DFT results

With r2SCAN+SOC, we obtain for Sn2MnZr6 (space group P-62m, #189) a density of states N(E) averaged over approximately EF ± 0.4 eV of 0.960 states/eV per atom.
With r2SCAN meta-GGA, we obtain for Al8Mg3Ca (space group P3m1, #156) a density of states N(E) averaged over approximately EF ± 0.4 eV of 0.409 states/eV per atom.
Calculations on Mn substituting for Ni in Mo2RuNi (space group P4/mmm) (1 in 8) with DFT (PBEsol) yield a density of states N(E) averaged over approximately EF ± 0.4 eV of 0.743 states/eV per atom, a degree of spin polarisation around EF of -4.32 %, a cell spin magnetic moment of 1.498 Bohr magnetons and a largest local magnetic moment (spin contribution) of 1.542 Bohr magnetons.
Calculations on a neutral Mg-on-Rh antisite (14-fold site) in Rh3MgB (space group Amm2, #38) (30-atom cell) with HSE06 hybrid DFT yield a density of states N(E) averaged over approximately EF ± 0.4 eV of 0.451 states/eV per atom.
With r2SCAN+rVV10, we obtain for Y3Ru2Al9 (space group Immm) a density of states N(E) averaged over approximately EF ± 0.4 eV of 0.381 states/eV per atom.
With DFT (PBEsol), we obtain for D03 Fe3Co (space group Fm-3m) a density of states N(E) averaged over approximately EF ± 0.4 eV of 0.750 states/eV per atom, a degree of spin polarisation around EF of 4.73 %, a largest local magnetic moment (spin contribution) of 2.523 Bohr magnetons, a magnetocrystalline anisotropy energy (MAE, easy axis positive) of 0.000 meV/atom, a Ku of 0.000 MJ/m³ and an orbital part of the moment on the most strongly magnetic element of 0.048 Bohr magnetons.
Calculations on a neutral Pd-on-Sn antisite in CaPd2Sn (space group Pmmn) (32-atom cell) with DFT (PBEsol) yield a density of states N(E) averaged over approximately EF ± 0.4 eV of 0.429 states/eV per atom.
With r2SCAN+rVV10, we obtain for a substitutional Pb impurity at the Ag site (next to 6 Al and 3 Y) in AlAgY (space group P31m, #157) (1 in 9) a density of states N(E) averaged over approximately EF ± 0.4 eV of 0.439 states/eV per atom.
With r2SCAN meta-GGA, we obtain for a substitutional Ca impurity at the Ta site in TaSi2 (space group P3_112, #151) (1 in 9) a density of states N(E) averaged over approximately EF ± 0.4 eV of 0.255 states/eV per atom.
With r2SCAN meta-GGA, we obtain for NiPt4La (space group P6/mmm, #191) a density of states N(E) averaged over approximately EF ± 0.4 eV of 0.716 states/eV per atom, a GH of 76.90 GPa, a VRH-averaged elastic modulus E of 203.2 GPa, a single-crystal elastic constant C11 of 285.3 GPa, a single-crystal elastic constant C12 of 142.8 GPa and a single-crystal elastic constant C13 of 131.0 GPa.
Calculations on La2AuSb4 (space group P-4m2) with HSE12s yield a density of states N(E) averaged over approximately EF ± 0.4 eV of 0.346 states/eV per atom.
Calculations on Pt3CaB (space group P-6m2, #187) with rev-vdW-DF2 yield a density of states N(E) averaged over approximately EF ± 0.4 eV of 0.223 states/eV per atom.
With vdW-DF2, we obtain for a substitutional I impurity at the S site in 1T-TaS2 (space group P-3m1, #164) (12.5% I) a density of states N(E) averaged over approximately EF ± 0.4 eV of 0.558 states/eV per atom.
Calculations on Y3LaCa3Te8 (space group R-3m, #166) with SCAN+rVV10 yield a density of states N(E) averaged over approximately EF ± 0.4 eV of 0.325 states/eV per atom.
With DFT (PBEsol), we obtain for a substitutional Fe impurity at the Mn site (8-fold site) in Mn3WTi2 (space group P4/mmm, #123) (16.7% Fe) (remark: doubtful: the average over energy may be far from the value at the Fermi level itself, and can even change the other way) a density of states N(E) averaged over approximately EF ± 0.4 eV of 0.614 states/eV per atom.
Calculations on In2CuNiPd (space group P3m1, #156) with r2SCAN+rVV10 yield a density of states N(E) averaged over approximately EF ± 0.4 eV of 0.458 states/eV per atom.